Computed values

With HSE06 with spin-orbit coupling, we obtain for Ga7 In1 N8 [Cm, monoclinic] a density-of-states mass of the n side's electrons of 0.20 mₑ and a calculated excess of its least direct gap over that gap of 0.00 eV.